compound & symmetry & theory & remark & ΔE relative to C222 [meV atom⁻¹] \\
\hline
CuAu-ordered InGaSb₂ & P-4m2 & r²SCAN+D4 & doubtful: it includes the strain energy of another functional's geometry & -207.6 \\